Relaxed structures from a DFT study of a Si vacancy near the interface of Si3N4 on Si(111)

They can include metastable forms and reference structures, such as a clean host or a free molecule. Learned potentials proposed many of the starting structures, and made any amorphous part.

A periodic cell (H50N166Si343, charge +2), relaxed in HSE06:
559
Lattice="11.5491 13.3358 0 -11.5491 13.3358 0 -0.9832 0.6514 26.3475" pbc="T T T"
Si -4.122 6.497 0.449
Si 1.602 3.383 0.494
Si -0.411 6.68 0.464
Si 1.604 16.719 0.497
Si -4.124 19.827 0.46
Si -0.42 20.011 0.484
Si 3.605 6.915 0.57
Si 3.603 20.253 0.565
Si -5.865 10.204 0.712
Si 1.776 10.179 0.654
Si 5.683 10.198 0.712
Si -0.331 13.645 0.729
Si 11.217 13.644 0.719
Si -6.274 16.929 0.703
Si 5.276 16.93 0.702
Si 1.775 23.511 0.65
Si -8.066 13.518 0.764
Si 3.485 13.52 0.772
Si -2.235 10.232 0.925
Si -2.237 23.561 0.925
Si -2.211 3.382 0.99
Si -2.21 16.715 1.004
Si 7.482 13.515 1.143
Si 1.636 5.681 1.184
Si -0.239 8.996 1.248
Si -4.07 13.52 1.154
Si 1.633 19.016 1.188
Si -0.241 22.327 1.249
Si -4.079 8.845 1.384
Si 7.469 8.838 1.388
Si -7.87 9.095 1.446
Si 3.679 9.095 1.449
Si -9.983 12.39 1.482
Si 1.569 12.393 1.491
Si 5.461 12.397 1.544
Si -6.111 19.086 1.536
Si 5.437 19.092 1.522
Si -2.228 5.661 1.587
Si -6.091 12.403 1.551
Si -8.069 15.714 1.564
Si 3.483 15.717 1.568
Si -4.294 15.813 1.619
Si 7.256 15.807 1.599
Si -2.244 18.985 1.624
Si -0.233 2.405 1.709
Si -0.229 15.742 1.719
Si -2.123 12.419 1.797
Si 9.427 12.415 1.789
Si 1.648 5.685 3.666
Si -0.237 9.01 3.707
Si 1.647 19.016 3.667
Si -0.242 22.332 3.707
Si -4.115 8.975 3.785
Si 3.623 9.049 3.809
Si 7.436 8.97 3.789
Si 3.623 22.375 3.803
Si -2.22 5.713 3.921
Si -9.938 12.381 3.853
Si -6.082 12.403 3.895
Si 1.62 12.392 3.861
Si 5.474 12.405 3.884
Si -8.013 15.714 3.912
Si 3.544 15.72 3.912
Si 7.374 15.751 3.936
Si -6.059 19.068 3.905
Si 5.492 19.077 3.884
Si -0.263 2.375 4.016
Si -4.181 15.747 3.963
Si -0.258 15.71 4.028
Si -2.254 19.018 3.982
Si -2.134 12.383 4.078
Si 9.413 12.382 4.07
Si 1.68 7.901 4.526
Si 1.679 21.23 4.527
Si -0.257 4.625 4.637
Si 3.546 4.606 4.632
Si -2.162 7.949 4.614
Si -4.139 11.242 4.593
Si 7.411 11.239 4.591
Si -7.995 11.256 4.594
Si 3.562 11.267 4.606
Si 3.546 17.949 4.633
Si -2.168 21.268 4.619
Si -6.037 7.948 4.671
Si 5.51 7.947 4.671
Si -0.225 11.203 4.681
Si -9.9 14.579 4.731
Si -6.084 14.625 4.717
Si -2.23 14.631 4.749
Si 1.66 14.588 4.743
Si 5.475 14.619 4.704
Si 9.315 14.632 4.738
Si -0.259 17.956 4.657
Si 7.4 17.956 4.707
Si -0.235 24.527 4.676
Si -4.205 17.92 4.817
Si 1.669 7.906 6.919
Si -7.985 11.229 6.931
Si 3.575 11.273 6.949
Si 1.674 21.224 6.919
Si -0.312 4.612 6.996
Si 3.513 4.581 7.028
Si -6.049 7.943 7.022
Si -2.191 7.94 6.978
Si 5.493 7.955 7.022
Si -4.157 11.264 6.967
Si -0.247 11.263 7.022
Si 7.397 11.271 6.965
Si -0.296 17.935 7.02
Si 3.559 17.929 7.021
Si 7.411 17.947 7.049
Si -2.193 21.251 6.98
Si -0.258 24.584 7.016
Si -9.899 14.591 7.073
Si -6.09 14.586 7.082
Si -2.225 14.602 7.096
Si 1.664 14.603 7.088
Si 5.497 14.619 7.054
Si 9.317 14.611 7.084
Si -4.258 17.871 7.223
Si -0.256 6.825 7.749
Si 1.68 10.137 7.712
Si -2.211 10.174 7.709
Si -2.224 23.488 7.71
Si 1.665 23.453 7.705
Si 1.582 3.504 7.819
Si -4.126 6.834 7.788
Si 3.585 6.803 7.779
Si -6.067 10.172 7.79
Si 5.484 10.185 7.791
Si -7.98 13.414 7.769
Si -0.27 13.505 7.84
Si 3.598 13.467 7.796
Si -0.253 20.15 7.757
Si 3.589 20.137 7.8
Si -4.149 20.153 7.779
Si -0.286 26.832 7.825
Si -2.223 3.491 7.852
Si -4.158 13.479 7.852
Si 7.392 13.482 7.86
Si -2.236 16.814 7.863
Si 1.621 16.838 7.855
Si 5.505 16.841 7.86
Si -6.258 16.729 8.068
Si -2.217 10.172 10.03
Si 1.674 10.173 10.034
Si -2.193 23.509 10.032
Si 1.703 23.531 10.021
Si -4.138 6.824 10.135
Si -0.248 6.822 10.093
Si 3.584 6.785 10.144
Si -7.894 13.509 10.089
Si 3.626 13.461 10.128
Si -4.089 20.172 10.112
Si -0.214 20.169 10.102
Si -2.193 3.481 10.224
Si 1.679 3.525 10.179
Si -6.06 10.181 10.151
Si 5.487 10.197 10.152
Si -4.171 13.449 10.242
Si -11.805 13.549 10.191
Si -0.253 13.545 10.209
Si -2.188 16.846 10.222
Si 5.564 16.848 10.245
Si 1.635 16.864 10.231
Si 3.627 20.119 10.167
Si 7.399 13.484 10.253
Si -7.745 15.825 10.542
Si -0.262 9.079 10.719
Si -0.238 22.43 10.716
Si 3.562 9.04 10.85
Si -4.113 9.059 10.84
Si -9.841 12.422 10.849
Si 3.604 15.688 10.844
Si 3.555 22.36 10.836
Si -2.196 5.736 10.87
Si -2.155 12.359 10.904
Si 1.7 12.386 10.884
Si 9.37 12.367 10.883
Si -2.163 19.093 10.897
Si -4.119 22.421 10.86
Si 1.661 5.748 11.009
Si 1.687 19.096 11.021
Si -0.255 2.437 11.104
Si -6.098 12.354 11.11
Si 5.474 12.369 11.117
Si 5.549 19.059 11.112
Si -0.277 15.75 11.165
Si 7.456 15.682 11.165
Si -5.992 19.394 11.218
Si -3.794 15.508 11.298
Si -7.8 15.771 12.941
Si -0.279 9.08 13.005
Si -0.257 22.439 13.001
Si 3.623 15.698 13.138
Si 3.485 22.389 13.149
Si -2.187 5.802 13.189
Si -4.146 9.08 13.157
Si 3.468 9.062 13.158
Si -2.158 12.337 13.221
Si 9.397 12.365 13.201
Si -9.853 12.464 13.174
Si 1.672 12.455 13.218
Si -2.163 19.162 13.207
Si -4.124 22.449 13.172
Si 1.776 5.817 13.39
Si 1.792 19.154 13.408
Si -0.259 2.584 13.53
Si -6.141 12.323 13.537
Si 5.405 12.33 13.552
Si 7.492 15.648 13.64
Si -0.268 15.921 13.588
Si -5.922 19.089 13.582
Si 5.606 19.076 13.557
Si -4.018 15.641 13.674
Si -2.179 8.041 13.88
Si -0.187 11.247 13.901
Si -9.796 14.742 13.883
Si -2.157 21.406 13.882
Si -0.181 24.615 13.882
Si -6.109 8.097 14.006
Si 5.45 8.163 14.003
Si -4.098 11.246 14.015
Si 7.466 11.281 14.021
Si 1.696 14.701 14.041
Si -7.893 17.836 14.046
Si 1.528 8.069 14.082
Si 3.659 17.824 14.097
Si 1.54 21.413 14.082
Si -0.246 5.04 14.207
Si -8.153 11.129 14.171
Si 3.394 11.136 14.187
Si -0.228 18.389 14.228
Si -3.903 4.657 14.341
Si -1.943 14.376 14.324
Si 9.567 14.412 14.3
Si -6.193 14.562 14.293
Si 5.339 14.56 14.348
Si -3.863 18.007 14.347
H -3.927 11.06 15.485
H 7.644 11.066 15.487
N -1.867 8.216 15.594
N -6.16 8.71 15.622
N 5.395 8.716 15.63
N 0.157 11.218 15.633
N -9.496 14.797 15.594
N -7.98 17.23 15.641
N -1.857 21.567 15.595
N 0.162 24.575 15.613
N 1.981 14.778 15.744
N 3.54 17.218 15.694
N -0.539 5.87 15.815
N 1.039 8.431 15.794
N -8.54 10.467 15.807
N 3.007 10.456 15.816
H -4.426 15.48 15.798
H 7.11 15.476 15.801
N -0.531 19.217 15.829
N 1.043 21.781 15.793
N -1.678 13.572 15.875
N 9.857 13.588 15.853
N -3.447 4.801 16.029
H -2.187 9.1 15.974
N -6.715 14.595 16.018
N -3.428 18.142 16.034
H -2.174 22.451 15.979
N 4.802 14.578 16.069
H -5.408 8.368 16.214
H 6.163 8.392 16.213
H -9.901 14.075 16.191
Si -0.422 7.615 16.319
Si 1.336 10.104 16.33
Si -8.154 15.594 16.254
Si 3.363 15.582 16.316
Si -0.412 20.965 16.322
Si 1.335 23.458 16.317
H 1.55 14.117 16.393
Si -1.827 5.009 16.642
Si -7.24 9.583 16.632
Si 4.308 9.585 16.643
H -0.281 3.202 16.696
Si -0.567 12.383 16.684
H -0.27 16.534 16.716
Si -1.808 18.349 16.66
Si -0.567 25.744 16.66
N -4.357 15.584 16.806
N 7.178 15.58 16.81
N -1.261 3.393 16.853
N -1.252 16.729 16.865
Si -2.768 13.357 17.213
Si 8.777 13.368 17.2
N -4.49 13.011 17.263
N 7.055 13.013 17.272
Si -4.423 17.277 17.261
Si 7.117 17.274 17.262
Si -7.504 17.737 17.251
Si 4.038 17.732 17.287
Si -5.578 14.489 17.362
Si 5.961 14.49 17.386
H 3.244 7.631 17.515
H -3.354 7.894 17.536
N 5.645 17.948 17.497
N -5.899 17.956 17.466
H 3.238 20.973 17.514
H -3.342 21.223 17.536
H -8.018 12.42 17.578
H 3.528 12.427 17.59
H 2.013 5.439 17.654
N -6.32 10.578 17.68
N 5.231 10.576 17.688
N -1.869 11.905 17.679
N -10.86 13.07 17.693
N 0.666 13.052 17.74
H 2.009 18.769 17.677
N -1.861 25.252 17.666
N 3.671 8.509 17.795
N -8.262 16.207 17.84
N 3.667 21.851 17.792
N 3.274 16.213 17.893
N 2.953 5.527 18.02
N -0.7 8.16 18.043
N 0.999 10.4 18.025
Si -4.925 11.507 18.042
Si 6.626 11.51 18.048
N 2.948 18.868 18.043
N -0.694 21.501 18.043
N 0.991 23.754 18.012
H -11.163 13.931 18.136
N -1.969 5.821 18.153
H 0.315 13.877 18.217
N -1.959 19.156 18.169
Si -1.898 2.719 18.289
Si -1.897 16.052 18.297
Si -2.269 7.445 18.399
N -2.153 14.377 18.442
N 9.395 14.381 18.434
Si -2.258 20.782 18.406
N -3.69 10.362 18.534
N 7.864 10.365 18.53
N -8.317 12.158 18.509
N 3.23 12.151 18.518
N -3.367 3.62 18.64
N -3.366 16.956 18.643
Si -9.984 11.948 18.702
Si 1.567 11.93 18.721
H -1.508 5.371 18.935
Si 0.094 9.337 19.045
N -6.408 14.767 18.988
N 5.14 14.768 19.017
H -1.513 18.703 18.957
Si 0.098 22.687 19.038
Si -2.293 24.557 19.14
H 0.151 3.527 19.166
Si -7.085 11.161 19.185
Si -2.3 11.212 19.152
Si 4.465 11.157 19.192
H 0.152 16.857 19.175
Si -7.107 8.387 19.304
Si 4.449 8.384 19.305
N -0.594 2.899 19.433
N -5.416 8.115 19.374
Si -7.777 15.896 19.42
N -0.595 16.232 19.443
N -5.409 21.454 19.373
N -5.65 12.071 19.481
N 5.899 12.067 19.49
H -4.212 14.415 19.535
H 7.338 14.418 19.541
Si 3.773 15.896 19.459
Si 3.088 5.577 19.735
Si -4.2 9.254 19.68
Si -4.192 22.593 19.679
Si 3.084 18.917 19.754
Si 8.697 14.006 19.943
H -9.882 15.019 19.915
H 1.66 15.047 19.929
N -3.069 7.78 19.994
N -1.197 10.151 20.011
Si -2.856 14.004 19.951
N -3.063 21.119 19.996
N -1.195 23.494 20.005
N 3.715 7.124 20.143
Si -3.753 4.176 20.177
Si -5.959 13.59 20.159
Si 5.588 13.584 20.174
N -7.471 17.496 20.246
Si -3.753 17.515 20.181
N 3.709 20.468 20.151
N -4.934 5.415 20.296
N -7.416 9.819 20.267
N 4.134 9.812 20.271
N -2.949 12.329 20.321
N 8.602 12.331 20.313
N 4.073 17.5 20.273
N -4.936 18.753 20.288
N 1.195 22.345 20.346
N 1.192 8.996 20.355
N -10.04 11.973 20.435
N 1.54 6.101 20.532
Si -4.716 7.016 20.475
N 1.514 11.959 20.45
N -9.094 15.332 20.473
N 2.453 15.322 20.5
N 1.532 19.446 20.544
Si -4.71 20.353 20.474
Si 2.212 7.683 20.832
H -2.466 7.885 20.815
Si 2.205 21.029 20.834
H -2.462 21.224 20.819
N -2.259 4.524 20.934
N -2.262 17.862 20.941
Si -1.171 3.158 21.006
Si -1.173 16.495 21.016
N -4.342 9.934 21.216
N 7.212 9.936 21.215
N -2.379 15.156 21.159
N 9.176 15.154 21.154
N -4.774 16.577 21.23
N 6.778 16.572 21.229
Si 5.514 17.75 21.226
Si -6.039 17.751 21.217
N -7.171 12.96 21.251
N 4.378 12.951 21.267
Si 1.367 10.479 21.378
Si 1.364 23.829 21.367
Si -8.776 12.519 21.607
Si 2.775 12.506 21.624
N -4.976 13.997 21.558
N 6.577 13.988 21.568
Si -3.803 11.544 21.715
Si 7.747 11.549 21.712
N 0.339 3.912 21.785
Si -1.332 10.095 21.79
N 0.331 17.253 21.795
Si -1.332 23.435 21.785
Si 0.67 5.572 21.9
Si 0.665 18.912 21.912
Si 3.772 9.644 22.038
Si -7.782 9.655 22.034
Si -3.938 15.301 21.974
Si 7.616 15.297 21.971
N -5.017 7.356 22.146
N -5.009 20.69 22.146
Si -9.467 15.314 22.194
Si 2.083 15.298 22.213
N -8.806 10.947 22.328
N 2.746 10.931 22.341
N 2.73 8.257 22.38
N 2.719 21.607 22.381
Si -2.113 5.039 22.523
N -0.832 6.205 22.523
Si -4.947 8.979 22.546
N 0.152 10.429 22.523
Si -2.116 18.373 22.533
N -0.838 19.541 22.54
Si -4.938 22.313 22.545
N 0.154 23.767 22.517
N -2.423 11.162 22.603
Si -6.056 13.144 22.561
Si 5.496 13.137 22.572
N -2.421 24.503 22.599
N -9.116 13.693 22.748
N -1.936 8.694 22.761
N 2.433 13.678 22.769
N -1.935 22.034 22.764
N -6.357 18.322 22.867
N 5.198 18.319 22.873
N -5.015 11.897 22.999
N 6.538 11.89 23.005
H 2.606 5.482 23.111
N 5.087 9.55 23.064
N -6.469 9.559 23.062
H 2.606 18.827 23.111
N -10.937 15.265 23.186
N 0.609 15.26 23.193
N -8.213 16.04 23.245
N -3.484 5.514 23.32
N 1.686 5.883 23.282
N 3.339 16.029 23.256
N -3.489 18.844 23.33
N 1.687 19.225 23.289
N -1.594 3.614 23.401
Si -5.084 6.111 23.388
N -1.599 16.945 23.408
Si -5.086 19.447 23.39
Si 0.104 3.53 23.49
Si 0.099 16.86 23.495
Si -1.063 7.472 23.654
N -3.741 15.243 23.672
N 7.815 15.242 23.668
Si -1.07 20.811 23.667
Si 1.972 7.539 23.777
Si -2.644 9.917 23.791
Si 1.968 20.883 23.778
Si -2.641 23.261 23.79
N -6.585 13.912 24.003
N 4.969 13.907 24.013
Si -8.25 14.421 24.016
Si 3.304 14.413 24.031
Si -7.151 17.193 24.003
Si 4.402 17.187 24.006
N 0.426 8.204 24.141
N -4.263 9.538 24.078
Si -5.601 10.662 24.066
Si 5.951 10.654 24.069
N 0.42 21.543 24.146
N -4.257 22.871 24.079
Si 0.187 9.938 24.181
Si 0.187 23.279 24.176
Si -2.42 2.67 24.583
Si -5.195 14.866 24.562
Si 6.362 14.863 24.561
Si -2.425 16.004 24.592
N -1.381 10.16 24.915
Si -10.956 15.05 24.892
Si 0.593 15.048 24.9
N -5.951 16.322 24.886
N 5.607 16.319 24.884
N -1.379 23.506 24.913
Si -3.19 5.7 25.001
H 3.896 7.972 24.974
H -9.526 11.189 24.968
H 2.018 11.193 24.968
Si -3.198 19.033 25.011
H 3.893 21.316 24.973
N -1.863 6.869 25.133
N -1.874 20.206 25.15
N 0.632 3.489 25.164
N -4.811 6.449 25.152
N 2.96 7.639 25.178
H 4.949 12.247 25.22
H -6.605 12.256 25.217
N 0.63 16.824 25.168
H -5.268 16.996 25.226
H 6.294 16.993 25.217
N -4.818 19.781 25.16
N 2.957 20.985 25.175
N -1.192 1.471 25.346
N 1.127 10.825 25.272
H -1.419 11.093 25.306
H -8.172 18.907 25.326
H 3.373 18.899 25.321
N 1.129 24.162 25.268
H -1.415 24.439 25.303
N 5.068 11.247 25.382
N -6.48 11.257 25.382
N -9.383 14.329 25.376
N 2.164 14.327 25.385
N -1.196 14.807 25.356
N -7.669 18.031 25.395
N 3.879 18.026 25.393
N -3.005 4.035 25.593
H -3.894 13.329 25.614
H 7.656 13.313 25.604
N -3.01 17.369 25.606
H -3.411 11.274 25.837
H 8.133 11.26 25.836
N -4.486 14.108 25.871
N 7.072 14.096 25.863
